Simulation summary

amorphous In-Ga oxide (In:Ga = 3:1), O atom (bonded to 4 In; 3.84 Å from the defect) at an O vacancy holding two H (charge +2; as one H on metal and a hydroxyl; the missing O was bonded to 3 In; nearest metals In at 1.8 Å, In at 2.2 Å, In at 2.3 Å, In at 3.7 Å and In at 3.7 Å) | r2SCAN (remark: not checked against measurements; a learned potential made the glass; without the cell's charged background, about 0.2 eV higher per unit of positive charge; with the core hole its sign may differ) | initial-state O 1s binding-energy shift (relative to its element's mean in the defect-free film) 0.39 eV | initial-state O 1s binding-energy shift (relative to the same atom without the defect) 0.27 eV
SiO2 on Si(001), O atom (bonded to 2 Si at 1.57 to 1.80 Å with an angle of 144°; 3.6 Å from the defect's centre; 3.1 Å into the amorphous SiO2 from the interface) at an O dangling bond (backed by one Si) (charge -1; 4.0 Å into the amorphous SiO2 from the interface) in a stack | PBEsol ΔSCF on HSE06 geometries (remark: atoms' shifts narrowly missed their lab check; one small model of the interface) | core-level O 1s binding-energy shift (relative to the mean line inside the amorphous SiO2 without the defect) -2.46 eV | initial-state part of the O 1s shift (relative to the mean line inside the amorphous SiO2 without the defect) -2.08 eV | final-state (screening) part of the O 1s shift (relative to the mean line inside the amorphous SiO2 without the defect) -0.38 eV
Zr2NiP in P21/m, r2SCAN cell and atomic positions, with c > a > b | LAK + Boltzmann transport with a constant mean free path (remark: the same calculation in r2SCAN missed its lab check; so anisotropic that a polycrystal's value can lie far from the mean) | apparent carrier density from the size of the mean Hall coefficient at 295 K 6.76 ×10²² cm⁻³ | Hall mobility at 295 K per nm of mean free path 0.484 cm²/(V s)
amorphous In-Ga-Zn oxide (In:Ga:Zn = 4:2:3), Zn atom (bonded to 4 O; to 5 O without the defect; 1.87 Å from the defect) at an O vacancy (charge 0; the missing O was bonded to 2 In, 1 Ga and 1 Zn; nearest metals In at 1.7 Å, Zn at 1.9 Å, In at 2.5 Å, Ga at 2.6 Å and Zn at 3.5 Å) | LAK on r2SCAN geometries (remark: such values missed their lab check; a learned potential made the glass; it may ionize in a larger cell) | quadrupole coupling C_Q of ⁶⁷Zn -8.8 MHz
the reaction HiPr-amd* → iPr-amd* + H* on Co(0001), HiPr-amd: N,N'-diisopropylacetamidine, iPr-amd: N,N'-diisopropylacetamidinate | RPBE//rev-vdW-DF2 (remark: the reactant is unbound in this method, so this means little) | activation barrier from the adsorbed reactant 0.65 eV
gas-phase reaction TaMe5 + HF → TaMe4F + CH4 | transition-state theory on ωB97M-V//PBE0-D3(BJ) (remark: not checked against measurements; the reactants first form a complex; the barrier from the reactants' complex may be much higher) | log10 of the rate per molecule in s⁻¹ under 100 Pa of the co-reactant (200 °C) 3.7 | log10 of the rate per molecule in s⁻¹ under 100 Pa of the co-reactant (300 °C) 3.5 | log10 of the rate per molecule in s⁻¹ under 100 Pa of the co-reactant (400 °C) 3.5
α-Si3N4, Pt atom occupying a Si lattice site, Wyckoff position 6c, coordinated by 4 N at an average distance of 1.74 Å | DD-RSH-CAM (remark: spin-orbit coupling matters here, and is left out; less sure for a partly filled d or f shell) | transition level above valence band (-1/-2) 4.24 eV | transition level below conduction band (-1/-2) 3.01 eV | transition level above valence band (-2/-3) 5.06 eV | transition level below conduction band (-2/-3) 2.19 eV | transition level above valence band (-3/-4) 5.39 eV | transition level below conduction band (-3/-4) 1.86 eV
a-InGaZnO4 (cooling rate 270 K/ps), O atom (neighbours Zn at 1.87 Å (which has 3 O), Ga at 1.94 Å (5 O), In at 2.18 Å (6 O), Ga at 2.20 Å (5 O); 2.79 Å from the defect) at an O vacancy (charge +2; the missing O was bonded to 1 Ga and 2 Zn; nearest metals Zn at 2.2 Å, Zn at 2.4 Å, Ga at 2.5 Å, Ga at 2.7 Å and Ga at 2.7 Å) | r2SCAN ΔSCF (remark: not checked against measurements; a learned potential made the glass; includes a lasting rearrangement of the glass; without the cell's charged background, about 0.2 eV higher per unit of positive charge) | core-level O 1s binding-energy shift (relative to its element's mean in the defect-free film) 0.49 eV
Al vacancy on Al-terminated D019 Al3Y(10-11), bulk-terminated, minimum-surface-energy termination | RPBE + transition-state theory with r2SCAN vibrations (remark: the same calculation in r2SCAN missed its lab check on pure metals' adatoms; uses lower magnetic states in which it wasn't relaxed; this ideal face wouldn't be stable in equilibrium) | log10 of the defect's own diffusion coefficient in cm²/s at 300 °C (across [010]) -15.3 | log10 of the surface mass-transport diffusivity δD in cm³/s at 100 °C (across [010], stoichiometric crystal) -33.0 | log10 of the surface mass-transport diffusivity δD in cm³/s at 300 °C (across [010], stoichiometric crystal) -24.5 | log10 of the surface mass-transport diffusivity δD in cm³/s at 400 °C (across [010], stoichiometric crystal) -22.1
polar orthorhombic (Pca2_1) ZrO2, La on 3.12% of cation sites, Ga on 3.12% of cation sites, compensating O vacancies on 1.56% of O sites, fully relaxed at zero stress, one Zr30LaGaO63 special quasirandom structure, uniform switching path that exchanges the polar and spacer layers | HSE06 on r2SCAN+rVV10 geometries (remark: not checked against measurements) | switching barrier 27.0 meV per formula unit
a-InGaZnO (In:Ga:Zn = 10:1:1), O atom (bonded to 4 In at 2.18 to 2.31 Å), undefected host, quenched structure no. 1 | r2SCAN (remark: such values missed their lab check; a learned potential made the glass) | quadrupole coupling C_Q of ¹⁷O 1.26 MHz | field-gradient asymmetry η 0.42
lutetium-doped wurtzite AlN (16.7% of cation sites), (0001)-oriented film at 0% epitaxial strain, biaxial, one Al40Lu8N48 special quasirandom structure, uniform switching through the hexagonal layered (h-BN-type) phase | r2SCAN (remark: not checked against measurements) | switching barrier 386.7 meV per formula unit | energy of the reversed state relative to the start, with the dopants left in place 2.9 meV per formula unit | spontaneous polarization (half the charge switched along c) 121.8 μC/cm²
Pd2Si in P-62m, isolated [0001] nanowire with a diameter of 0.45 nm, made, 4-atom Pd2Si2 repeat unit | PBEsol + non-self-consistent spin-orbit coupling on rescaled r2SCAN geometries (remark: partly reconstructed from the ideal cut) | density of states at the Fermi level (broadened, with the Fermi level inside its gap) 0.0026 states/(eV atom)
gas-phase reaction ZrCl3(NEtMe) → ZrHCl3 + MeN=CHMe | r2SCAN-D4//PBE0-D3(BJ) (remark: not checked against measurements; the saddle lies below the separated products) | activation enthalpy at 298 K (one step) 161.6 kJ/mol
Rh(CH2CHCH)(CO)2* → Rh(CO)2* + CH2CHCH* on Rh(111) precovered with 9.9 O atoms/nm², in-plane cell area 1.01 nm² | RPBE//rev-vdW-DF2 (remark: the layer rearranges into a higher form than its reference, and a lower one may exist; the search may have missed a lower arrangement of the layer; it binds differently on the clean surface; the clean surface's value is doubtful) | energy of the transition state less that on the clean surface, both relative to the gas 3.38 eV
gaseous AlH2(NMe2), name: (dimethylamido)dihydridoaluminium | CCSD(T)//ωB97X-D3(BJ) | vertical ionization energy 8.65 eV
reaction SiC* → C* + Si* on Al-terminated θ-CuAl2(001) | harmonic transition-state theory on RPBE//rev-vdW-DF2 (remark: the saddle has no imaginary mode on a rigid slab) | log10 of the forward rate constant in s⁻¹ (200 °C) 5.7 | log10 of the forward rate constant in s⁻¹ (300 °C) 6.9 | log10 of the forward rate constant in s⁻¹ (400 °C) 7.7 | log10 of the backward rate constant in s⁻¹ (300 °C, per site at unit coverages) 2.6
gas-phase dissociative electron attachment e⁻ + HfI(NMe2)2 → HfI(NMe2)⁻ + NMe2 | ωB97M-V//ωB97X-D3(BJ) (remark: not checked against measurements) | thermochemical threshold energy at 0 K 3.13 eV
the aqueous cleavage of the Al-O bond of Al(OH)2(H2O)-OAl(OH)2(H2O) (a cluster model of Al2O3) by H2SO4, 3 further explicit waters, etchant at 1 mol/L, its parts already together, a path on which the metal first binds the new group | ωB97M-V/SMD//B3LYP-D4 (remark: this method missed its lab check; the metal has fewer neighbors than in many solids, so may react far more easily than its film; the metal may hold too few waters; ωB97M-V's barriers on metals are below measured ones; forms with a further bridge, which can be much lower, were left out) | gas-phase electronic part of the Gibbs energy barrier at 25 °C 49.5 kJ/mol | continuum solvation part of the Gibbs energy barrier at 25 °C 19.4 kJ/mol | zero-point part of the Gibbs energy barrier at 25 °C -6.5 kJ/mol | thermal enthalpy part of the Gibbs energy barrier at 25 °C -5.2 kJ/mol | entropic (-TΔS) part of the Gibbs energy barrier at 25 °C 11.8 kJ/mol
Ge(GeH3)(OH)2-GeH3 + Cl2 reaction in water (Ge–Ge bond oxidation, Ge cluster model), one-step oxidation, [etchant] = 1 M, 3 extra explicit H2O | ωB97M-V/C-PCM//B3LYP-D4 (remark: this method missed its lab check) | Gibbs energy of the reactant complex relative to the separated reactants (25 °C) 18.8 kJ/mol | Gibbs energy of the transition state relative to the separated reactants (2 Ge-Cl bonds form, Ge-Ge breaks and Cl-Cl breaks, 25 °C) 94.7 kJ/mol | Gibbs energy of the product complex relative to the separated reactants (25 °C) -288.5 kJ/mol
phosphorus substituted for silicon at the (011) twin boundary in MnP-structured NiSi, A = 0.66 nm² per solute | RPBE (remark: not checked against measurements) | Rice-Wang change in the work of separation per solute atom (negative if embrittling) (solute at its most stable site on either fracture surface) -0.70 eV
F-terminated m-ZrO2(-111) (18.0 F nm⁻²), top Zr atom (originally bonded to already come out onto the surface, 6.4 Å from its site, and has 6 F) carrying 1 hfac (the surface has 1 F fewer), restructured surface, 1.33 nm² supercell | r2SCAN+rVV10 (remark: the surface has many rebuilt forms, and lower ones may exist; the surface is metastable, as it has a lower form) | Bader charge of the Zr atom 2.83 e | total Bader charge of the ligands -0.62 e | outward displacement of the Zr atom -0.42 Å | length of the Zr atom's shortest bond to the surface 2.14 Å | number of the Zr atom's remaining bonds to the surface 4
the Σ59 (7-13)[11-2] symmetric tilt grain boundary in fluorite CoSi2 | PBEsol + Landauer transport (remark: the same calculation in r2SCAN missed its lab check on pure metals' clean boundaries; a lower structure may exist) | specific resistance 1.96 fΩ m² | mean electron reflection probability 61.3 % | Landauer conductance per area 0.3130 ×10¹⁵ S/m²
bilayer of a-SiO2 on top of a-InGaZnO4, O vacancy with added F (charge +1; 2.1 Å into the amorphous SiO2 from the interface; nearest its centre are F at 0.0 Å, Si at 1.6 Å and O at 2.6 Å) in a stack | PBEsol on HSE06 geometries (remark: atoms' shifts narrowly missed their lab check; one small model of the interface; includes a wider rearrangement of the stack; atoms move off their sites) | initial-state O 1s binding-energy shift caused by the defect (one atom 3.7 Å from the defect's centre) 0.21 eV | initial-state In 3d binding-energy shift caused by the defect (one atom 3.8 Å from the defect's centre) 0.80 eV | initial-state Si 2p binding-energy shift caused by the defect (one atom 4.0 Å from the defect's centre) 0.10 eV